tetragonal Mn4CP (I422), same cell size and shape as Mn4BC by r²SCAN -> mean NN distance 2.103 Å, average distance from the P site to its 10 nearest neighbors 2.111 Å